Calculated properties

crystal	symmetry	case	method	remark	result
wurtzite-structure AlN with 4.17% of its cation sites occupied by B	-	(0001)-oriented film at +3% epitaxial strain, biaxial, one Al46B2N48 special quasirandom structure, uniform switching through the hexagonal layered (h-BN-type) phase	r2SCAN meta-GGA	-	P_s = ΔP/2 along the c axis 123.3 μC/cm²
β-moly disilicide	P6222	C-for-Si substitution	r2SCAN meta-GGA	this charge state isn't settled; may be far off, from a poor partition	carbon Bader net charge at a total defect charge of 0 -1.38 e; carbon Bader net charge at a total defect charge of -2 -2.26 e; carbon Bader net charge at a total defect charge of -4 -2.63 e
HfCl4 on 1 ML H-capped 4H-SiC(0001) (one H atop each top Si)	-	associative (non-dissociative) adsorption at 1.02 nm⁻²	RPA@PBEsol//r2SCAN+rVV10	not checked against measurements	adsorption energy E_ads (negative = exothermic) -0.25 eV
bare ruthenium(0001)	-	inhibitor layer of phenylphosphonic acid (bound by PhPO3H2 → PC6H6O3* + ½ H2), 1.57 nm² periodic slab model	rev-vdW-DF2//r2SCAN+rVV10	r2SCAN+rVV10 missed its lab check on layers' densities and losses	differential reaction energy per molecule between coverages of 0 and 0.6 nm⁻² -3.95 eV; differential reaction energy per molecule between coverages of 0.6 and 1.3 nm⁻² -3.84 eV; differential reaction energy per molecule between coverages of 1.3 and 1.9 nm⁻² -3.79 eV; differential reaction energy per molecule between coverages of 1.9 and 2.5 nm⁻² -0.92 eV
Al8Mo3	C2/m	interstitial Mo, cell with β = 101°	r2SCAN meta-GGA	not checked against measurements; its lowest form is Mo on Al's site plus Al interstitial	effective energy of formation of the defect at 300 °C, stoichiometric crystal 5.67 eV; pair binding energy (positive if bound) for Mo on Al's site and Al interstitial 0.28 eV
S substituting for Co at the coincidence interface of Si-terminated CoSi2(111) with Si-terminated 3C-SiC(111)	-	one solute atom per 1.10 nm², matched at 9:13 surface cells, rotated by 13.9°, SiC strained by 1.5% and 1.5%	RPBE	the same calculation in r2SCAN missed its lab check; an idealized interface, with no sites tried inside the SiC	ΔW_sep per solute atom (Rice-Wang), solute on the CoSi2 fracture surface, negative for embrittlement -1.63 eV
Pd7Ga3	C2/m	r2SCAN structure, axes b < c < a	r2SCAN meta-GGA	-	resistivity-mean free path product ρλ in the constant-λ approximation (from the orientationally averaged conductivity) 19.1 ×10⁻¹⁶ Ω m²
m-Hf0.5Zr0.5O2 (space group P21/c) with uncompensated oxygen vacancies at 1.56% of oxygen sites	-	0% biaxial strain relative to the polar phase's (111) plane, lowest-energy orientation for this phase, one Hf16Zr16O63 SQS cell	DFT-LDA	not checked against measurements; the monoclinic phase is strongly distorted	shortest lattice parameter of the pseudocubic cell 5.027 Å; intermediate pseudocubic lattice constant 5.140 Å; long-axis lattice parameter of the pseudocubic cell 5.332 Å
*CHCHO → *C2H2 + *O over Mo(111)	-	-	harmonic transition-state theory on RPBE//rev-vdW-DF2	-	log10 of the rate constant of the forward reaction in s⁻¹ at 200 °C 3.4; log10 of the rate constant of the forward reaction in s⁻¹ at 300 °C 5.0; log10 of the rate constant of the forward reaction in s⁻¹ at 400 °C 6.2; log10 of the reverse rate constant in s⁻¹ at 300 °C, per site at unit coverages -1.7
V_O with added H near the a-HfO2/a-InGa3Zn2O8 interface	-	at a depth of 0.7 Å in amorphous InGa3Zn2O8 from interface 1	HISS	one site in one model; one charge is only metastable; the passivant doesn't stay bonded at the defect; its depth differs with its charge; the same calculation in HSE06 missed its lab check	+3/+2 CTL referenced to the VBM of amorphous InGa3Zn2O8 5.10 eV
MgO	Fm-3m	N on O's site, in its lowest form at each charge	DD-r2SCAN	not checked against measurements	Ω_rel for q = -1 with E_F at the valence-band maximum 5.0 Å3; relaxation volume for q = -1, E_F at the CBM -5.4 Å3; change in formation energy per unit tensile biaxial strain in the (001) plane for charge state -1 with the Fermi level at the valence band maximum -78 meV/%; strain derivative of the defect formation energy under uniaxial tension along [110], charge state -1, Fermi level at the VBM -37 meV/%
gaseous CoF3	-	name: cobalt trifluoride	ωB97M-V//ωB97X-D3(BJ)	-	Co-centred 3d character of the orbital holding the additional electron in the structurally relaxed anion 89 %; F-centred 2p character of the orbital holding the additional electron in the structurally relaxed anion 11 %; excess-electron orbital RMS radius (optimised anion) 0.9 Å